According to mBJ, Ni1 O3 Zr1 [R3c, no. 161] has an effective mass of electrons of 2.33 m_0.
At the PBE+rVV10L level, ordered Sn<sub>0.1</sub>Si<sub>0.4</sub>Ge<sub>0.5</sub> [Cm, no. 8] (uniaxially strained by +1.6% along [001]) (remark: doubtful: the gap is so narrow that the bands may be inverted) shows an effective mass of electrons of 0.28 m_0.
As measured, GaP0.25As0.75 (alloy, F-43m) has an electron mass of 0.15 m_e (5.7e+18 carriers per cm³, 300 K, n-type, reflectivity and Faraday rotation). According to optB88-vdW, Ga4PAs3 [R3m] has an effective mass of electrons of 0.04 m_0.
According to rSCAN, LaZrNO2 [Pmma] has an effective mass of electrons of 0.56 m_0.
According to PBE, C2 Si1 Ti1 [P6<sub>3</sub>mc, no. 186] (biaxially strained by +1.6% in the (11-20) plane, cell otherwise fixed) (remark: doubtful: the k-points may have missed a band edge, or a crossing of bands) has an effective mass of electrons of 0.74 m_0.
Measurements on CuBr (F-43m) find an electron mass of 0.28 m_e (from emission band temperature shift, exciton-electron collision emission). At the PBE level, γ-copper monobromide [F-43m, no. 216] shows an effective mass of electrons of 0.13 m_0.
At the PBE level, F3 Li2 Na1 [I4/mmm, no. 139] (uniaxially strained by +1% along [001]) shows an effective mass of electrons of 0.73 m_0.
According to r2SCAN+D3(BJ), Br1 Hg1 P1 Sr1 [Pmm2, no. 25] has an effective mass of electrons of 0.29 m_0.
According to r²SCAN, wurtzite aluminium nitride [P6<sub>3</sub>mc, no. 186] (uniaxially strained by +0.8% along [0001]) has an effective mass of electrons of 0.31 m_0.
At the PBE level, ordered WS<sub>1.25</sub>Se<sub>0.75</sub> [P3m1, no. 156] ((0001) biaxial strain, ε = -1%) shows an effective mass of electrons of 0.51 m_0.
According to r²SCAN, ordered Zr<sub>0.25</sub>Ti<sub>0.75</sub>O<sub>2</sub> [P1, no. 1] (remark: doubtful) has an effective mass of electrons of 4.08 m_0.
According to GLLB-SC, antifluorite disodium selenide [Fm-3m, no. 225] has an effective mass of electrons of 0.31 m_0.
According to WC, ordered Ga<sub>0.5</sub>Al<sub>1.5</sub>O<sub>3</sub> [Cm, no. 8] (uniaxially strained by +1% along [100]) has an effective mass of electrons of 0.34 m_0.
At the WC level, C2 Na2 Pd1 [P-3m1, no. 164] ((0001) biaxial strain, ε = -1.2%) shows an effective mass of electrons of 0.22 m_0.
At the mBJ level, Al1 In1 O3 [R32, no. 155] shows an effective mass of electrons of 0.35 m_0.
According to PBE, ditantalum pentoxide [Cmmm, no. 65] (remark: doubtful) has an effective mass of electrons of 0.41 m_0.
According to PBEsol, H6 La1 O6 Y1 [P-6, no. 174] ((0001) biaxial strain, ε = +2.4%) has an effective mass of electrons of 0.55 m_0.
According to PBE+D3(BJ), Mo1 S3 Se1 W1 [P3m1, no. 156] (biaxially strained by +2% in the (0001) plane, cell otherwise fixed) has an effective mass of electrons of 0.43 m_0.
At the r²SCAN level, Ga1 In1 O3 [P6<sub>3</sub>/mmc, no. 194] ((0001) biaxial strain, ε = +0.8%) shows an effective mass of electrons of 0.22 m_0.
According to PBE, Cd4 Hg1 S6 Zn1 [Cm, no. 8] (at p = 1 GPa) has an effective mass of electrons of 0.10 m_0.
According to LDA, Al2B3N4P [Cm] (remark: doubtful: the gap is so narrow that the bands may be inverted) has an effective mass of electrons of 0.40 m_0.
At the mBJ level, monoclinic disodium carbonate shows an effective mass of electrons of 3.81 m_0.
At the revPBE level, ordered ZnS<sub>0.5</sub>Te<sub>0.5</sub> [P3m1, no. 156] ((11-20) biaxial strain, ε = -2.25%) shows an effective mass of electrons of 0.17 m_0.
At the PBEsol+D3(BJ) level, Br6 Cs2 Pb1 Sn1 [P4/m, no. 83] shows an effective mass of electrons of 0.17 m_0.
Experimentally, unstrained ZnS (hexagonal (C6v)) has an electron mass of 0.28 m_e (single crystal). According to PBE+D3(BJ)+U, 6H-ZnS [P63mc] (-3% biaxial strain in the (0001) plane) has an effective mass of electrons of 0.19 m_0.
According to PBE, bismuth selenide iodide [Pnma, no. 62] has an effective mass of electrons of 0.28 m_0.
According to PBEsol, tetragonal lithium indate (at p = 5 GPa) has an effective mass of electrons of 0.31 m_0.
According to RPBE, tungsten triselenide [P4/ncc, no. 130] has an effective mass of electrons of 0.73 m_0.
According to LDA, sillimanite (Al2SiO5) [Pnma] has an effective mass of electrons of 0.41 m_0.
According to PBEsol, In1 Na1 O4 Sn1 [Pmc2<sub>1</sub>, no. 26] has an effective mass of electrons of 0.23 m_0.
At the LDA level, Mo1 S1 Se1 [P-6m2, no. 187] (remark: doubtful) shows an effective mass of electrons of 0.62 m_0.
According to PBE+D3(BJ), Cd1 Ge1 H2 O4 [Pm, no. 6] ((001) biaxial strain, ε = -2%) has an effective mass of electrons of 0.27 m_0.